## (2×1)-reconstructed Si0.5Ge0.5(100) surface with every dimer atom capped by a single Cl, after adsorbing 0.8 × 10¹⁴ O atoms/cm², reaction 1/2 O2(g) → O(surface), 1.23 nm² slab cell
HSE06//r2SCAN+rVV10 results
remark: r2SCAN+rVV10 missed its lab check on metals; a rebuilt layer, which a real surface needn't reach; one random arrangement of the alloy
mean reaction energy (from zero up to this coverage): -3.48 eV

## Si(111) terminated with one H per outermost Si atom, etch step (*Si)3SiH + HF(g) + H2O(g) → (*Si)3SiF + H2(g) + H2O(g) (HF replacing H, with H2O as the proton's relay), 1.15 nm² slab cell
transition-state theory on r2SCAN+rVV10 results
remark: this method missed its lab check on barriers
log10 of the rate constant of crossing the barrier in s⁻¹ (from the adsorbed state, 25 °C): -7.0
log10 of the rate constant of crossing the barrier in s⁻¹ (from the adsorbed state, 250 °C): 0.4
log10 of the rate constant of crossing the barrier in s⁻¹ (from the adsorbed state, 600 °C): 4.3

## amorphous InZnO_x (In/Zn = 5/1), O atom (bonded to 3 In and 1 Zn; 2.68 Å from the defect) at an O vacancy holding two H (charge 0; as two H on metals; the missing O was bonded to 4 In and 1 Zn; nearest metals Zn at 1.7 Å, In at 2.4 Å, In at 2.6 Å, In at 2.7 Å and In at 2.7 Å)
LAK on r2SCAN geometries results
remark: such values missed their lab check; a learned potential made the glass
quadrupole coupling C_Q of ¹⁷O: 1.70 MHz

## beta-silicon nitride, V_{N}, most favourable atomic arrangement for each defect charge
HSE06 results
remark: not checked against measurements
change in formation energy at a hydrostatic volume change of -1.5% (charge +1, Fermi level at the valence band top): -78 meV
change in formation energy at a hydrostatic volume change of +1.5% (charge +1, Fermi level at the valence band top): 59 meV
change in formation energy at -2% biaxial strain in the (001) plane (charge +1, Fermi level at the valence band top): -259 meV
change in formation energy at +2% biaxial strain in the (001) plane (charge +1, Fermi level at the valence band top): 71 meV
change in formation energy at -1% strain under uniaxial stress along [100] in the most favourable orientation (charge +1, Fermi level at the valence band top): -27 meV
change in formation energy at +1% strain under uniaxial stress along [100] in the most favourable orientation (charge +1, Fermi level at the valence band top): 19 meV

## HCHO/Mo(110) adsorption system
detailed balance with unit sticking on r2SCAN+rVV10//rev-vdW-DF2 results
remark: the same calculation in rev-vdW-DF2 missed its lab check on binding energies
log10 of the desorption rate constant in s⁻¹ (200 °C): -10.8
log10 of the desorption rate constant in s⁻¹ (300 °C): -5.9
log10 of the desorption rate constant in s⁻¹ (400 °C): -2.5

## H interstitial near the interface of SiO2 and Si0.5Ge0.5(001) strained to Si, 5.6 Å into the amorphous SiO2 from interface 1, bonded to 1 O at charge +1, bonded to 1 Si at charge -1, Fermi level at the VBM of Si0.5Ge0.5, against H2 molecules
r²SCAN results
remark: one site in one model; not checked against measurements
formation energy (charge +1): 1.67 eV
formation energy (charge 0): 2.38 eV

## Si substituting for Mo at the coincidence interface of tetragonal MoSi2(110) with bcc Ta(110), substituting on the most compressed Mo site, one antisite atom per 1.06 nm², matched at 3:7 surface cells, rotated by 24.7°, Ta strained by 1.4% and -3.1%
r²SCAN results
remark: not checked against measurements; an idealized interface, with no sites tried inside the Ta
segregation energy from a substitutional site in bulk MoSi2 (negative if bound): -1.43 eV

## bare amorphous HfO2, etch step *HfBr + HBr(g) → *HfBr-Br + H (on 1 O) (HBr splitting its H-Br bond; once the site has reacted with 1 HBr), 1.19 nm² cell
HSE06-D3(BJ)//r2SCAN+rVV10 results
remark: not checked against measurements; a barrierless path may exist; a lower path may exist; one patch of a glass that a learned potential made
activation barrier (from the adsorbed state): 0.74 eV
transition-state energy (relative to the separated reactants): -0.02 eV

## OH-covered am-Al2O3 in a rearranged geometry, with 0.9 × 10¹⁴ OH/cm² replaced by Br, reaction OH(surface) + HBr(g) → Br(surface) + H2O(g), 1.11 nm² slab cell
HSE06//r2SCAN+rVV10 results
remark: not checked against measurements; one patch of a glass that a learned potential made
mean reaction energy (from zero up to this coverage): -0.37 eV

## amorphous phase of In-Ga-Zn-O with 5:1:3 cation stoichiometry, O atom (of a hydroxyl; neighbours Ga at 1.84 Å (which has 4 O), Zn at 2.14 Å (5 O), In at 2.28 Å (4 O); H at 1.026 Å; 1.03 Å from the defect) at interstitial H (charge -1; as a hydroxyl; nearest metals Ga at 2.4 Å, Ga at 2.6 Å, Zn at 2.6 Å, In at 2.7 Å and In at 2.8 Å)
r²SCAN results
remark: not checked against measurements; a learned potential made the glass; it may ionize in a larger cell; metals trap two of the electrons, and in HSE06 such forms are almost never as stable as charge +1; includes a lasting rearrangement of the glass; without the cell's charged background, about 0.2 eV higher per unit of positive charge; with the core hole its sign may differ
initial-state O 1s binding-energy shift (relative to its element's mean in the defect-free film): 1.23 eV
initial-state O 1s binding-energy shift (relative to the same atom without the defect): 1.43 eV

## the Σ5 (001) twist grain boundary in C11b MoSi2
PBEsol results
remark: not checked against measurements
work of separation: 2.91 J/m²

## polar orthorhombic (Pca21) ZrO2 with Y on 12.5% of the cation sites and Nb on 12.5% of the cation sites, stress-free, one quasi-random Zr24Y4Nb4O64 cell, single domain, axis 1 the long one and 3 along the polarization as counted from fluorite
r2SCAN+rVV10 results
remark: not checked against measurements
elastic constant C11: 321 GPa
elastic constant C22: 361 GPa
elastic constant C33: 346 GPa
elastic constant C23: 115 GPa
elastic constant C13: 90 GPa
elastic constant C12: 122 GPa

## gas-phase dissociation Mo(NCMe)2⁺ → Mo(NCMe) + MeCN⁺, NCMe: acetonitrile
ωB97M-V//ωB97X-D3(BJ) results
remark: not checked against measurements
dissociation energy at 0 K: 8.46 eV

## the reaction (Cp)* → cyclo[CCHCHCHCH]* + H* on Rh(111) precovered with 3.0 I per nm², 1.01 nm² cell
optB88-vdW//rev-vdW-DF2 results
remark: not checked against measurements
reaction energy (each species adsorbed separately): 0.77 eV

## gaseous WOF2, name: difluorooxotungsten
ωB97M-V without VV10//ωB97X-D3(BJ) results
dipole moment: 1.48 D

## gas-phase reaction B(NMe2)(OH)2 → B(OH)2 + NMe2
r2SCAN-D4//PBE0-D3(BJ) results
remark: not checked against measurements
bond dissociation enthalpy at 298 K: 449.8 kJ/mol

## gas-phase reaction SiH3(OPh) → SiH3 + OPh
r2SCAN-D4//PBE0-D3(BJ) results
remark: not checked against measurements
bond dissociation enthalpy at 298 K: 356.4 kJ/mol

## substrate-free GeO2 film (tetragonal rutile, P42/mnm) with (101) orientation and 6 layers of cations, pristine surface
r2SCAN+rVV10 results
remark: not checked against measurements
mean bond length of O bound to 2 cations (at the surface): 1.83 Å
mean Bader charge of O bound to 2 cations (at the surface): -1.22 e

## aluminum at the (21-31) twin interface in hexagonal close-packed ruthenium, GB solute coverage = 1.07 atoms nm⁻²
RPBE results
remark: the same calculation in r2SCAN missed its lab check
segregation energy from its most stable site in bulk Ru (negative if bound) (most stable site): -0.56 eV

## ionizing collision of an electron with a free AlHBr2 molecule producing AlBr2 + H⁺ + 2e
ωB97M-V//ωB97X-D3(BJ) results
remark: not checked against measurements
thermochemical threshold energy at 0 K: 16.98 eV

## an extra Ru atom in hydrogenated amorphous silicon nitride (SiN:H) with 20% H, charge -1, Fermi level at mid-gap, mean over cells' lowest sites
DD-PBE0 on r2SCAN geometries results
remark: not checked against measurements; the glass is a bond-switching model; the glass settled further in some cells
solution energy (against a free Ru atom): -2.97 eV

## perovskite modification of CaTiO3, (111) film at 0% biaxial strain, space group Pnma, pseudocubic axes a ≤ b ≤ c
PBEsol on r2SCAN+rVV10 geometries results
remark: this method missed its lab check; its symmetry isn't settled
optical permittivity along a: 6.30
optical permittivity along b: 6.29
optical permittivity along c: 6.29

## pair of neutral Xe and Ba atoms in vacuum, state: lowest found, energy reference: free atoms
scalar-relativistic PBE0 results
remark: not checked against measurements
interaction energy (1.4 Å apart): 94.88 eV
interaction energy (1.5 Å apart): 70.01 eV
interaction energy (1.6 Å apart): 51.99 eV
interaction energy (1.8 Å apart): 27.93 eV
interaction energy (2 Å apart): 14.95 eV
interaction energy (2.2 Å apart): 8.031 eV

## one Al atom on suspended single-layer 1H-MoSe2 with a vacancy cluster of one Mo plus three nearest-neighbour Se atoms, cut from the top face
HSE06+rVV10 on r2SCAN+rVV10 geometries results
remark: the same calculation in r2SCAN+rVV10 missed its lab check
binding energy (at its deepest site, against the free atom, positive if bound): 4.58 eV
energy relative to the free atom (at the transition state for passing through): -4.23 eV
energy relative to an adatom on the pristine sheet (at its deepest site): -3.10 eV
energy relative to an adatom on the pristine sheet (at the transition state for passing through): -2.74 eV

## gaseous HfCl2(OH), name: dichloro(hydroxo)hafnium
ωB97M-V without VV10//ωB97X-D3(BJ) results
remark: not checked against measurements
mean static electronic polarizability: 11.4 Å³

## clean Ge(100)-p(2×2) with buckled dimers, surface Ge atom (bonded to 3 Ge, and to Si of the adsorbate; 0.5 Å below the adsorbate-free surface's top heavy atom) beside reacted SiH2I2 (split into H2ISi (on Ge) and I (on Ge)), adsorption density 0.78 nm⁻²
r2SCAN+rVV10 results
remark: other products may be lower
shortest bond length Ge-Ge: 2.45 Å
longest bond length Ge-Ge: 2.52 Å
bond length Ge-Si (to the adsorbate): 2.38 Å

## interstitial F at the coincidence interface of Si-terminated CoSi2(111) with Si-terminated 3C-SiC(111), one solute atom per 1.10 nm², matched at 9:13 surface cells, rotated by 13.9°, SiC strained by 1.5% and 1.5%
RPBE results
remark: not checked against measurements; an idealized interface, with no sites tried inside the SiC
segregation energy from an interstitial site in bulk CoSi2 (negative if bound) (most stable site): -2.77 eV

## O-deficient site (V_O) with added S close to the a-HfO2/a-In2O3 interface, d_int = 2.0 Å (in a-HfO2, from interface #1)
TASK results
remark: one site in one model; includes a wider rearrangement of the stack; the same calculation in HSE06 missed its lab check
transition level above valence band of amorphous In2O3 (+4/+2): 1.09 eV
transition level above valence band of amorphous In2O3 (+2/0): 1.98 eV

## substitutionally doped 2H-MoSe2 (P63/mmc, Cl on Se, site fraction 6.25%, N_Cl = 2.0×10²¹ cm⁻³), ordered uncharged dopants in a bulk layered crystal, r2SCAN+rVV10-optimized lattice of the undoped material, spin-orbit effects ignored
LAK on r2SCAN+rVV10 geometries results
remark: not checked against measurements; its carriers are neither clearly free nor bound
shift of the valence band edge on doping (aligned at the host's cores): -0.070 eV
spectral weight kept by the valence band edge: 96 %
share of the valence band edge on Cl: 0.5 %
spin splitting of the valence band edge (minority minus majority): 0.104 eV

## amorphous InGaZnO4 (cooled at 3 K/ps), In atom (with a share of the trapped electrons; neighbours O at 2.06, 2.21, 2.41 and 2.42 Å; nearest metal In at 2.85 Å; 2.13 Å from the defect) at an O vacancy holding one H (charge -1; as H on metal; the missing O was bonded to 2 In, 1 Ga and 1 Zn; nearest metals In at 1.3 Å, In at 2.1 Å, Ga at 2.3 Å, Zn at 2.7 Å and Ga at 3.4 Å)
HSE06 ΔSCF on r2SCAN geometries results
remark: not checked against measurements; a learned potential made the glass; metals trap two of the electrons, and in HSE06 such forms are almost never as stable as charge +1; without the cell's charged background, about 0.2 eV higher per unit of positive charge
core-level In 3d binding-energy shift (relative to its element's mean in the defect-free film): -0.32 eV

## (Ca, Hf)-codoped w-AlN with Ca on 4.17% and Hf on 4.17% of cation sites, relaxed lattice parameters and positions (zero stress), one Al44Ca2Hf2N48 SQS, no configurational averaging
r²SCAN results
remark: the same calculation in r2SCAN+rVV10 missed its lab check
optical permittivity perpendicular to c: 4.37
optical permittivity along c: 4.58

## amorphous SiO2 with 4.1 OH per nm², reaction O-H* + SiMe3(NEt2) → O-SiMe3* + HNEt2 (SiMe3(NEt2) = (diethylamino)trimethylsilane), 1.45 nm² cell, gas at 10 Pa
transition-state theory on r2SCAN+rVV10 results
remark: this method missed its lab check on sticking probabilities; one patch of a glass that a learned potential made; the adsorbed and transition states count from slightly different forms of the surface; the reference surface relaxed to a lower form; the slab has a lower form
Arrhenius activation energy of the reaction from the adsorbed state (250 °C): 0.49 eV
log10 of the prefactor of the reaction from the adsorbed state in s⁻¹ (250 °C): 11.7
log10 of the rate constant of the reaction from the adsorbed state in s⁻¹ (250 °C): 6.9